Calculated properties

HSE06 predicts that tetragonal InTa(CN2)F4 (I-4m2) has a theoretical band gap of 3.8 eV.